First-principles data

PBEsol gives O4SiSn (Cc) (remark: doubtful) a hole effective mass (harmonic mean over directions) of 3.899 m_e.
PBE+D3(BJ) predicts that rock-salt LiBr (Fm-3m) (at 1.5 GPa) (remark: doubtful) has a hole effective mass (harmonic mean over directions) of 0.957 m_e.